Simulation summary

Q: What does RPBE//rev-vdW-DF2 give for the decomposition step of surface-bound cyclic CH(SiH2)CHCHCHCH to cyclic CH(SiH)CHCHCHCH plus adsorbed H on Co/Si-terminated CoSi(100) (remark: not checked against measurements)?
A: The surface reaction energy ΔE, each adsorbate in its own cell is 0.32 eV.

Task: estimate the r2SCAN+rVV10 result for a freestanding anatase-phase (I41/amd) TiO2 nanosheet with (100) faces and 8 cation layers (2×1 cell, with 4 × (O replaced by NH) on each face per 72 Å² cell) (remark: not checked against measurements).
Answer: surface stress along the 7.55 Å cell edge (tensile positive) 1.85 N/m, surface stress component perpendicular to the 7.55 Å axis (positive in tension) 1.25 N/m and unsigned shear surface stress along the cell's 7.55 Å side 0.00 N/m

Task: estimate the r2SCAN+rVV10 result for α-PbO2-like TiO2 with Te occupying 4 of the Ti sites in 8 formula units (one quasi-random cell, stress-free, space group P1) (remark: not checked against measurements; functionals give different forms of the α-PbO2-type cell; the α-PbO2-type cell's phonons weren't tested).
Answer: shortest unit-cell edge 5.103 Å, middle lattice parameter 5.235 Å, maximum lattice parameter 5.800 Å, formula-unit volume 38.40 Å3 and maximum displacement from an ideal lattice site 0.70 Å

Q: What does rev-vdW-DF2 give for solid Ti(C16H22N2Si)(NMe2)2 (C16H22N2Si has SMILES Cc1c(C)c(C)[c-]([Si](C)(C)[N-]c2ccccn2)c1C) (molecular crystal, space group P21/c, 4 formula units per primitive cell)?
A: The average length of the Ti–N bonds is 1.962 Å, the average length of the Ti–C bonds is 2.418 Å, the intermolecular d_min(C···H) is 2.44 Å, the shortest intermolecular d(H···H) is 2.12 Å and the intermolecular d_min(N···H) is 2.73 Å.

Q: What does r2SCAN on r2SCAN+rVV10 geometries give for a surface O atom (bonded to 2 Al, and to W of the adsorbate; 0.6 Å above the adsorbate-free surface's top heavy atom) beside intact adsorbed WF6 on bare (0001) surface of α-Al2O3 (coverage 0.73 per nm²) (remark: partly dissociated, with a bond stretched by over 18%; at best metastable, as a reacted form is lower; a bond of the surface opens; less sure, as electrons probably drifted into a level that the hole pulls down)?
A: The Bader charge of O with the core hole (hole charge included) is -0.80 e.

Q: What does optB88-vdW//rev-vdW-DF2 give for the reaction Ru(CH2CHCHCH)* → Ru* + CH2CHCHCH* on Ru(0001) (remark: the same calculation in rev-vdW-DF2 missed its lab check)?
A: The barrier height from the adsorbed reactant to the transition state is 0.60 eV.

Task: estimate the CCSD(T)//PBE0-D3(BJ) result for the gas-phase reaction ReCp(CO)2(OH2) → ReCp(CO)(OH2) + CO (remark: not checked against measurements).
Answer: BDE at 298 K 243.9 kJ mol⁻¹

Q: What does RPBE give for Ga2O3 (C2/m) (β-gallia-type structure, axes b < c < a, β = 104°, in compression along [010], other stresses relaxed) (remark: past the peak, where the crystal may have given way; past the first instability in r2SCAN)?
A: The compressive Cauchy stress at a compressive strain of 14.7% is 40.8 GPa.

Q: What does optB88-vdW//rev-vdW-DF2 give for the (100) face of Mo5Si3 (I4/mcm) (outer planes as cut: Mo2/Mo2/Si2/Mo2 at depths of 0.0/0.5/1.0/1.9 Å, axes: 9.7 × 9.7 × 4.9 Å) (remark: not checked against measurements)?
A: The work function Φ is 4.40 eV.

Task: estimate the ωB97M-V//r2SCAN+rVV10 result for the reaction Al(CO)2* + 3 F* → Al vacancy + AlF3(CO)2(g) at a top Al atom (originally bonded to 4 F and 2 O) on a-AlOF (in a rebuilt form of the surface, 1.39 nm² cell) (remark: not checked against measurements; a state may be metastable; one site of one small amorphous model).
Answer: desorption energy of the volatile etch product 3.32 eV

Q: What does HSE06 on r2SCAN geometries give for an O atom (bonded to 1 In and 2 Ga; 3.73 Å from the defect) at an O vacancy (charge 0; the missing O was bonded to 2 In and 2 Ga; nearest metals Ga at 1.8 Å, In at 1.8 Å, Ga at 2.2 Å, In at 2.8 Å and Ga at 3.5 Å) in a-InGaO (In:Ga = 1:2) (remark: such values missed their lab check; a learned potential made the glass; includes a lasting rearrangement of the glass)?
A: The ¹⁷O quadrupolar coupling constant C_Q is 5.84 MHz.

Task: estimate the r2SCAN-D4//ωB97X-D3(BJ) result for gaseous VI4 (name: vanadium tetraiodide) (remark: not checked against measurements; the double hybrid and the other functionals disagree).
Answer: ionization energy without geometry relaxation 7.69 eV and adiabatic ionization potential 7.84 eV

Q: What does r2SCAN+rVV10 give for the reaction Ru(tmm)(CO)3 → C7H5O3Ru* + H* (by C-H scission; Ru(tmm)(CO)3 = tricarbonyl(trimethylenemethane)ruthenium) on Ir(111) (clean surface) (1.02 nm² cell)?
A: The q_Bader of the reacting C atom at the transition state is -0.26 e and the q_Bader of the reacting H atom at the transition state is 0.05 e.

Task: estimate the HSE06 ΔSCF on r2SCAN geometries result for a Ga atom (neighbours O at 1.87, 1.87 and 1.88 Å; H at 1.57 Å; nearest metal Zn at 2.94 Å; 1.57 Å from the defect) at an O vacancy holding one H (charge -1; as H on metal; the missing O was bonded to 2 In and 1 Ga; nearest metals In at 1.9 Å, Ga at 1.9 Å, In at 2.1 Å, Zn at 3.9 Å and Zn at 3.9 Å) in reduced-density amorphous InGaZnO4 (ρ = 5.53 g cm⁻³) (remark: not checked against measurements; a learned potential made the glass; metals trap two of the electrons, and in HSE06 such forms are almost never as stable as charge +1; without the cell's charged background, about 0.2 eV higher per unit of positive charge).
Answer: XPS chemical shift ΔEb of the Ga 2p level relative to its mean in the defect-free film -0.26 eV

Task: estimate the r2SCAN meta-GGA result for O-vacancy defect in a-In-Ga-Zn-O of metal composition In:Ga:Zn = 1:3:2 (atomic) (168-atom sample no. 8) (remark: a learned potential made the glass; not checked against measurements; the RPA puts such levels lower in energy).
Answer: defect level +2/0 below EC (positive = below the CBM), with each charge state at its minimum-energy site -0.27 eV

Q: What does HSE06 hybrid DFT give for an interstitial Ag atom (Ag_i) in alpha-quartz SiO2 (P3221) (charge 0, spin 1/2, about C2 symmetry, nucleus: O with 2 Si at 1.60 to 1.63 Å, 3.68 Å from the atom with the most spin, mean of 2 alike) (remark: this charge is never the stable one)?
A: The oxygen-17 hyperfine interaction tensor eigenvalue closest to zero is -8.46 MHz, the principal component of A(¹⁷O) with the second-largest magnitude is -8.55 MHz, the ¹⁷O A-tensor eigenvalue of largest magnitude is -13.0 MHz and the core-polarization contribution to the ¹⁷O isotropic hyperfine coupling constant is 0.82 MHz.

Task: estimate the optB88-vdW//rev-vdW-DF2 result for Ti(NH2)Br2 adsorbed on N/Ti-terminated TiN(100) (remark: the same calculation in rev-vdW-DF2 missed its lab check).
Answer: formation energy taking Ti(s), HBr(g), NH3(g) and H2(g) as the reference states -5.67 eV

Q: What does r2SCAN ΔSCF on r2SCAN+rVV10 geometries give for a C atom (bonded to 2 O, and to Si of the surface) of intact adsorbed CO2 on bare Pnma-NiSi(010) (shortest cell edge along b) (coverage 0.89 per nm²) (remark: its lab check passed, but had no case like this; the thin slab distorts; the surface is metastable, as it has a lower form)?
A: The C 1s XPS peak position on a Fermi-referenced binding-energy scale calibrated with one measured line is 286.58 eV.

Task: estimate the RPBE on r2SCAN geometries result for Ni diffusion via vacancies in TiAl3 (I4/mmm) (on Al's site, paired with a vacancy of Al) (remark: not checked against measurements; the host rearranges differently round the pair and the lone vacancy).
Answer: Eb(solute–vacancy), with Eb > 0 for attraction 0.26 eV

Q: What does PBEsol ΔSCF on r2SCAN+rVV10 geometries give for an O atom (in Cl2OW; bonded to W, and to Si of the surface) of reacted WOCl4 (split into Cl2OW (on Si) and 2 × Cl (on Si)) on clean Si(100)-p(2×2) surface with asymmetric dimers (coverage 0.85 per nm²) (remark: its lab check passed, but had no case like this; other products may be lower; less sure, as electrons probably drifted into a level that the hole pulls down)?
A: The O 1s binding energy (referenced to the vacuum level of the adsorbate-free surface, calibrated to one measured line) is 536.73 eV.

Task: estimate the B2GP-PLYP-D3(BJ)//ωB97X-D3(BJ) result for the gas-phase dissociative ionization e⁻ + HfF2(NMe2)2 → HfF(NMe2)2⁺ + F + 2 e⁻ (remark: not checked against measurements).
Answer: thermochemical threshold at 0 K 12.89 eV

Task: estimate the r2SCAN+rVV10 result for an inhibitor layer of acetylacetone (enol) (bound by Hacac + OH* → C5H7O2* + H2O) on hydroxylated monoclinic ZrO2(-111), with 4.5 bridging OH per nm² (1.33 nm² cell) (remark: this method missed its lab check on layers' densities and losses).
Answer: ΔE per molecule added, θ = 0 → 0.8 nm⁻² -0.98 eV, ΔE per molecule added, θ = 0.8 → 1.5 nm⁻² -1.01 eV, ΔE per molecule added, θ = 1.5 → 2.3 nm⁻² -1.03 eV, ΔE per molecule added, θ = 2.3 → 3 nm⁻² -0.37 eV and ΔE per molecule added, θ = 3 → 3.8 nm⁻² 0.34 eV

Task: estimate the B2GP-PLYP-D3(BJ)//ωB97X-D3(BJ) result for the gas-phase dissociative ionization e⁻ + AlCl2(OtBu) → AlCl2⁺ + OtBu + 2 e⁻ (remark: not checked against measurements).
Answer: thermochemical threshold at 0 K 12.81 eV

Task: estimate the r2SCAN+rVV10 result for a shorted thin-film capacitor of wurtzite-structured GaN(0001) with Ta-terminated TaC(111) as top and bottom electrodes (8 cation planes thick, rock-salt TaC strained to fit the film, single domain) (remark: not checked against measurements; an interface reacted; a band edge is near the Fermi level in r2SCAN+rVV10, so carriers may spill into the film).
Answer: P⊥(mid-film)/P⊥(bulk) 99 %

Task: estimate the rev-vdW-DF2 result for the band of the antisymmetric Mo-O stretch of O bonded to Mo (one mode per cell) at the reacting site after the step Si-H* + MoO2Cl2 → Si-MoO2Cl* + HCl on 4H-SiC(0001):H (1 H per top Si) (1.0 nm² cell) (remark: the product may have lower forms).
Answer: harmonic frequency 959 1/cm

Q: What does ωB97X-D3(BJ) give for gaseous Hf(NMe2)2(OH)2 (name: bis(dimethylamido)dihydroxohafnium)?
A: The Hirshfeld charge on Hf is 0.80 e, the Hirshfeld charge on each NMe2 ligand is -0.17 e and the Hirshfeld charge on each OH ligand is -0.23 e.

Task: estimate the binary-encounter-Bethe (BEB) theory on Hartree-Fock orbitals with an ωB97M-V threshold result for gaseous InH2(OH2) (name: aquadihydridoindium) (remark: not checked against measurements).
Answer: total electron-impact ionization cross section Q_ion(8 eV) 0.260 Å², total electron-impact ionization cross section Q_ion(10 eV) 0.728 Å², total electron-impact ionization cross section Q_ion(12 eV) 1.36 Å², total electron-impact ionization cross section Q_ion(15 eV) 2.37 Å², total electron-impact ionization cross section Q_ion(20 eV) 3.84 Å² and total electron-impact ionization cross section Q_ion(30 eV) 5.75 Å²

Q: What does r2SCAN on r2SCAN+rVV10 geometries give for the reaction Si-C + H2 → Si-H + H-C of one molecule with one Si-C bond in hydrogenated amorphous silicon carbonitride (SiCN:H) with 39% H (modelled as Si36N22C28H54) (at one 1.92 Å bond picked as typical, with the attacked Si bonded to 2 N and 2 C, and the leaving C to 4 Si at angles of 98°, 106° and 108° to the bond) (remark: the same calculation in r2SCAN+rVV10 missed its lab check on reaction energies; the glass is a bond-switching model)?
A: The reaction energy ΔE referenced to the isolated molecule and the bare glass, negative if favorable is 1.29 eV.

Task: estimate the ωB97M-V//ωB97X-D3(BJ) result for the gas-phase dissociation MoO2Cl2(SMe2)⁺ (rearranged) → MoO2Cl2 + Me2S⁺ (remark: not checked against measurements).
Answer: ΔE of dissociation at 0 K 0.84 eV

Task: estimate the r2SCAN meta-GGA result for a substrate-free layer, 0.75 nm thick, parallel to the (001) plane of TiSi (Pnma) (12 atomic layers, both faces Si/Ti-terminated and cut 1.13 Å above the next Si/Ti layer).
Answer: relaxed interlayer spacing d_1,2 (layers numbered from the top, negative as they have exchanged places) -0.069 Å, relaxed d_2,3 (top layer = 1) 0.887 Å and relaxed d_3,4 (top layer = 1) 0.292 Å

Task: estimate the scalar-relativistic MP2 result for an isolated pair of neutral Zn and Ru atoms (lowest electronic state found, relative to the separate atoms) (remark: not checked against measurements).
Answer: potential energy of interaction with the atoms 0.3 Å apart 8360.0 eV, potential energy of interaction with the atoms 0.35 Å apart 5618.7 eV, potential energy of interaction with the atoms 0.4 Å apart 3889.0 eV, potential energy of interaction with the atoms 0.45 Å apart 2789.4 eV, potential energy of interaction with the atoms 0.5 Å apart 2048.5 eV and potential energy of interaction with the atoms 0.6 Å apart 1069.8 eV

Q: What does rev-vdW-DF2 give for an ordered monolayer of the phosphonic acid C12H27O3P (R-PO(OH)2 → RPO3H* + ½ H2, R = dodecyl) on adsorbate-free Rh(111) surface (4.6 molecules per nm², 2 per cell) (remark: not checked against measurements)?
A: The reaction energy per molecule relative to the uncoated surface and gas-phase molecules (negative = favorable) is -2.36 eV, the reaction energy per unit area relative to the uncoated surface and gas-phase molecules (negative = favorable) is -10.9 eV/nm² and the work function Φ of the uncoated substrate is 5.46 eV.